{"compound": "BaSrZn2", "space_group": "P4/mmm", "system": "neutral H interstitial, 32-atom cell, from the pure elements", "method": "BEEF-vdW", "remark": "doubtful: it includes the strain energy of another functional's geometry", "energy of formation [eV]": -0.13}
{"compound": "ordered Hf0.75Ti0.25In0.5Al0.5", "space_group": "I4mm, #107", "method": "DFT-PBEsol", "electronic DOS in a window of about ±0.4 eV centered on the Fermi energy [states/eV per atom]": 0.693, "VRH shear modulus G [GPa]": 57.42, "Young's modulus E in the Hill approximation [GPa]": 147.2, "maximum phonon frequency at Γ (simulation cell) [1/cm]": 327.3, "formation energy referenced to the P4/mmm phases of Ti2InAl and Hf2InAl [meV/atom]": 5.581, "Poisson's ratio (Hill)": 0.282}